| crystal | system | functional | remark | log10(r_net / s⁻¹) per site at 150 °C, competing reactions neglected | log10(r_net / s⁻¹) per site at 250 °C, competing reactions neglected | log10(r_net / s⁻¹) per site at 350 °C, competing reactions neglected |
|---|---|---|---|---|---|---|
| amorphous SiO₂ with 4.1 OH/nm² | reaction O-H* + Ru(C6H6)(chd) → O-Ru(C6H6)(chd·H)* (Ru(C6H6)(chd) = (benzene)(1,3-cyclohexadiene)ruthenium) at a full inhibitor layer of acetic acid (bound by AcOH + OH* → C2H3O2* + H2O; 3.4 per nm²), 1.45 nm² slab cell, gas phase at 10 Pa | transition-state theory on optB88-vdW//r²SCAN+rVV10 | not checked against measurements; a spectator ligand has slipped on or left its metal; one patch of a glass that a learned potential made; the product can fall back, so it assumes a further step that takes 1 s; the slab has a lower form; with estimated vibrations | -19.7 | -18.7 | -18.1 |